Computed values

Formula  Case  Functional  Remark  Result
reaction Cu(P(CH3)3)Cp(g) + [Al(CH3)2Cl]2(g) → Cu(s) + AlCp(g) + Al(CH3)Cl2(g) + P(CH3)3(g) + 3 CH3(g)  -  RPBE//rev-vdW-DF2  this method missed its lab check, putting depositions too far uphill  electronic reaction energy 6.48 eV; reaction free energy with each gas at 1 bar (200 °C) 3.34 eV; reaction free energy with each gas at 1 bar (300 °C) 2.77 eV; reaction free energy with each gas at 1 bar (400 °C) 2.21 eV
a-InGaZnO4 obtained at a quenching rate of 3 K ps⁻¹  16 O atoms (those within 4 Å of the defect) at an O vacancy with one H 2.4 Å away (charge -1; as H on metal; the missing O was bonded to 2 Ga and 1 Zn; the metals nearest to the vacant site are Zn at 1.4 Å, Ga at 1.4 Å, Ga at 2.0 Å, Zn at 3.4 Å and Zn at 3.7 Å)  r2SCAN  not checked against measurements; a learned potential made the glass; it may ionize in a larger cell; metals trap two of the electrons, and in HSE06 such forms are almost never as stable as charge +1; without the cell's charged background, about 0.2 eV higher per unit of positive charge  mean initial-state O 1s binding-energy shift (relative to the same atoms without the defect) -0.11 eV
reaction Ru(CH2CHCHCH2)(PhEt)* → Ru(CH2CHCHCH)(PhEt)* + H* on Ru(0001) precovered with 10.1 H per nm²  1.59 nm² cell, PhEt: ethylbenzene  harmonic transition-state theory on RPBE//rev-vdW-DF2  an adsorbate's ring lies on the surface, and has nearly left its metal; the search may have missed a lower arrangement of the layer; may be too fast, as any rise to the separated fragments isn't counted  log10 of the forward rate constant in s⁻¹ (200 °C) 4.6; log10 of the forward rate constant in s⁻¹ (300 °C) 5.9; log10 of the forward rate constant in s⁻¹ (400 °C) 6.9
(0001) face of beta-Si3N4 carrying 6.0 NH2 sites and 6.0 NH sites per nm²  band of the antisymmetric C-H stretch of CH2 bonded to two C (one mode per cell) at the reacting site after the step Ru(chd)(CO)3 → Ru(chd)(CO)2* + CO (chd = 1,3-cyclohexadiene), slab model with a cell area of 1.5 nm²  r2SCAN+rVV10  the product may have lower forms  mean length of the stretching bonds 1.098 Å; Cartesian force constant between the bond's two atoms (along the bond) 28.3 eV/Å²
amorphous ternary oxide containing gallium and zinc in a mole ratio of 1 to 5  O atom (bonded to 4 Zn; 3.98 Å from the defect) at an O vacancy holding two H (charge +2; as one H on metal and a hydroxyl; the missing O was bonded to 1 Ga and 3 Zn; nearest metals Ga at 1.8 Å, Zn at 1.9 Å, Zn at 2.5 Å, Ga at 3.2 Å and Zn at 3.2 Å)  r2SCAN  such values missed their lab check; a learned potential made the glass; the sign means little, as η is near 1  quadrupole coupling C_Q of ¹⁷O 0.63 MHz; field-gradient asymmetry η 0.98
the first transition state in the aqueous oxidation of the Si-Si bond of SiH-Si at a corner of a ten-atom cage cut from silicon and capped with H, as on a (111) face (a cluster model of silicon) by H2O2 with NH3  3 further explicit waters, etchant at 1 mol/L, its parts already together, multistep oxidation; at this point: Si-O forms  ωB97M-V/SMD//B3LYP-D4  -  Si-Si Wiberg bond order (bond to the leaving group) 0.97; intrinsic atomic orbital charge on the central Si 0.02 e; intrinsic atomic orbital charge on the leaving Si 0.35 e
reaction TiCpCl3* → Ti(cyclo[CCHCHCHCH])Cl3* + H* on Si/Ti-terminated C54-TiSi2(131) (axes a < b < c)  -  harmonic transition-state theory on optB88-vdW//rev-vdW-DF2  the same calculation in rev-vdW-DF2 missed its lab check on barriers; an adsorbate's ring lies on the surface, and has nearly left its metal; close to its periodic image, so may depend on the cell's size; the barrier may be too low, as DFT didn't follow the whole path; a much lower path may exist; it probably has a faster way to split  log10 of the backward rate constant in s⁻¹ (300 °C, per site at unit coverages) -0.9
isolated H adatom on clean wurtzite ZnO(10-10)  -  transition-state theory on HSE06//r2SCAN+rVV10 with r2SCAN+rVV10's prefactor  the same calculation in r2SCAN+rVV10 missed its lab check on barriers; the program warned about an electronic state  rate per path of hopping in the second easiest direction (25 °C) 1.3e-13 s⁻¹; rate per path of hopping in the second easiest direction (100 °C) 2.5e-08 s⁻¹; rate per path of hopping in the second easiest direction (250 °C) 0.028 s⁻¹; rate per path of hopping in the second easiest direction (400 °C) 66 s⁻¹
wz-AlN with a cation-site Y concentration of 8.33%  Al44Y4N48 SQS (one configuration), (0001) film strained biaxially by -1%, homogeneous +P to -P or reverse switching through the layered hexagonal structure  LDA  not checked against measurements  switching barrier 454.1 meV per formula unit; energy of the reversed state relative to the start, with the dopants left in place 0.5 meV per formula unit
low quartz (SiO2)  pair made of an O monovacancy and Hf on the Si site (VO–HfSi), charge +2, atom: Hf with 6 O at 1.88 to 2.59 Å, part of the defect  PBEsol ΔSCF on r2SCAN geometries  such values missed their lab check, which had only other elements; an unsure alignment; the frozen core may make Hf's shifts 10 to 20% too large  core-level Hf 4f binding-energy shift (relative to Hf on Si's site at charge 0) 1.98 eV
metal-ferroelectric-metal stack of (001)-oriented P4mm PbTiO3 and Au(001) electrodes at zero bias  16 cation planes, lower termination TiO2, upper termination PbO, face-centered cubic Au epitaxially strained to the film, no intermixing, single domain, P away from the lower interface, planes counted from the lower interface, from which P points away  r2SCAN+rVV10  not checked against measurements; the electrode is strained by up to 5.7%  out-of-plane polar cation-anion offset in cation plane 7 0.28 Å; out-of-plane polar cation-anion offset in cation plane 8 0.37 Å; out-of-plane polar cation-anion offset in cation plane 9 0.28 Å; out-of-plane polar cation-anion offset in cation plane 10 0.36 Å; out-of-plane polar cation-anion offset in cation plane 11 0.28 Å; out-of-plane polar cation-anion offset in cation plane 12 0.36 Å
a-In2O3  In atom (bonded to 6 O; 3.84 Å from the defect) at interstitial H (charge -1; as a hydroxyl; nearest metals In at 2.6 Å, In at 2.7 Å, In at 2.8 Å, In at 3.5 Å and In at 3.6 Å)  r2SCAN  such values missed their lab check, which had only other elements; a learned potential made the glass; the structure isn't a minimum in HSE06; it may ionize in a larger cell; metals trap two of the electrons, and in HSE06 such forms are almost never as stable as charge +1; includes a lasting rearrangement of the glass  quadrupole coupling C_Q of ¹¹⁵In -147 MHz; field-gradient asymmetry η 0.54
Pca2₁ Hf0.5Zr0.5O2 with 3.12% Zn on cation sites, compensated by vacancies on 1.56% of O sites  ε = 0% (biaxial), (111) film, Zr16Hf15ZnO63 SQS supercell, uniform P reversal along the tetragonal-mediated path  PBEsol  the same calculation in r2SCAN+rVV10 missed its lab check; real films switch at far lower fields  intrinsic coercive field from the path's steepest slope (forward) 10.8 MV/cm; intrinsic coercive field from the path's steepest slope (backward) 10.3 MV/cm
HfO2/SiO2 dielectric stack on the (001) surface of Si0.75Ge0.25 constrained in plane to the Si lattice constant  Ge atom (bonded to 3 Si at 2.38 to 2.48 Å; 2.2 Å from the defect's centre; 3.2 Å into the Si0.75Ge0.25 from the Si0.75Ge0.25/SiO2 interface at the channel's upper face) at a Si vacancy (charge -1; spin moment 1 μB; 1.7 Å into the Si0.75Ge0.25 from the Si0.75Ge0.25/SiO2 interface at the channel's upper face) in a stack  HSE06 ΔSCF  atoms' shifts narrowly missed their lab check; one small model of the interface; the alloy is an ordered stand-in; the mean of any spin-split line; atoms move off their sites  core-level Ge 2p binding-energy shift (relative to the mean line inside the Si0.75Ge0.25 without the defect) -0.95 eV
Al-terminated NiAl(100) with an adlayer of O atoms  periodic surface cell of 1.0 square nanometres  RPBE//rev-vdW-DF2  not checked against measurements; the surface itself rearranges; lies above a mixture of thinner and denser layers in rev-vdW-DF2; may be far too high, as forms that rebuild the surface were set aside  mean formation energy per adsorbate (9.0 per nm², against O2(g)) -4.06 eV; mean formation energy per adsorbate (10.0 per nm², against O2(g)) -3.97 eV
α-Ge  pair made of a lattice vacancy and a lattice vacancy (VGe–VGe), total magnetization (μB): 1 for q = -1, 2 for q = -2  HISS  the spin is unsure; the carrier changes its orbital on the way; such barriers missed their lab check, and real ones can be far lower  Marcus capture barrier (electron capture at charge -1) 0.39 eV
baddeleyite (ZrO2)  Tc on the Zr site (TcZr), charge -3, spin 1, about C1 symmetry, nucleus: Tc with 4 O at 1.98 to 2.13 Å and 2 Zr at 2.71 to 2.75 Å, part of the defect and with the most spin  HSE06  transition-metal guests' couplings missed their lab check; this charge is never the stable one; the ground state is unsure; the orbital term is left out, and may be large  isotropic ⁹⁹Tc hyperfine coupling a -305 MHz; axial ⁹⁹Tc hyperfine coupling b (A∥ = a + 2b) 66.5 MHz
MgZnO2 (Pmc21) with Ce on 3.12% of the Mg sites (6.6×10²⁰ cm⁻³)  ordered alloy, periodic array of neutral dopants, at the undoped r2SCAN lattice, no spin-orbit coupling  LAK on r2SCAN geometries  not checked against measurements  magnetic moment per dopant 1.01 μB; magnetic moment on Ce 1.00 μB; magnetic moment on Ce's neighbors -0.04 μB
gaseous As(SH)  name: (sulfanyl)arsenic  binary-encounter-Bethe (BEB) theory on G0W0 levels//ωB97X-D3(BJ)  not checked against measurements  electron-impact ionization rate coefficient (Maxwellian electrons, kT = 2 eV) 5.5e-16 m³/s; electron-impact ionization rate coefficient (Maxwellian electrons, kT = 3 eV) 3.6e-15 m³/s; electron-impact ionization rate coefficient (Maxwellian electrons, kT = 5 eV) 1.9e-14 m³/s; electron-impact ionization rate coefficient (Maxwellian electrons, kT = 10 eV) 7.9e-14 m³/s
gaseous HfCl4(NMe3)  name: tetrachloro(trimethylamine)hafnium  binary-encounter-Bethe (BEB) theory on G0W0 levels//ωB97X-D3(BJ)  not checked against measurements  total electron-impact ionization cross section at 12 eV 0.371 Å²; total electron-impact ionization cross section at 15 eV 3.83 Å²; total electron-impact ionization cross section at 20 eV 10.7 Å²; total electron-impact ionization cross section at 30 eV 20.1 Å²; total electron-impact ionization cross section at 50 eV 27.5 Å²; total electron-impact ionization cross section at 70 eV 28.9 Å²
F-43m BP with [O_P] = 1.3×10²¹ cm⁻³ (3.12% of P sites)  neutral dopants in a periodic supercell, lattice constants fixed at the undoped r2SCAN values, 3m site symmetry, without SOC  TASK on r2SCAN geometries  not checked against measurements  dopant scattering potential for electrons (rms matrix element times cell volume, between states 0.69 Å⁻¹ apart and 0.04 eV from the band edge) 91 eV Å³
aqueous oxidation of the Si-H bond of Si(GeH3)3-H (a SiGe cluster model) by H2O2 with F⁻  3 additional explicit water molecules, 1 M preassociated etchant, stepwise oxidation  LC-ωPBE-D3(BJ)/SMD//B3LYP-D4  this method missed its lab check; the change with temperature is unreliable  log10 of the Eyring rate per bond in s⁻¹ (80 °C, 1 mol/L of preassociated etchant) -11.9
amorphous In-Ga-Zn oxide (In:Ga:Zn = 10:1:1)  In atom (bonded to 6 O at 2.10 to 2.28 Å), defect-free, quenched sample 6  r2SCAN  such values missed their lab check, which had only other elements; a learned potential made the glass; the sign means little, as η is near 1  quadrupole coupling C_Q of ¹¹⁵In -180 MHz; field-gradient asymmetry η 0.92
amorphous ternary oxide containing indium and gallium in a mole ratio of 3 to 1  O atom (neighbours In at 2.08 Å (which has 5 O), In at 2.11 Å (6 O), In at 2.12 Å (6 O)), pristine structure from quench run 5, 1 eV line broadening, absolute energy scale set by the measured peak of ZnO  r2SCAN with half a core hole  not checked against measurements; a learned potential made the glass  peak cross-section of the O K-edge absorption (1st of 3 peaks) 1.22 Mb; peak cross-section of the O K-edge absorption (2nd of 3 peaks) 0.72 Mb; peak cross-section of the O K-edge absorption (3rd of 3 peaks) 0.99 Mb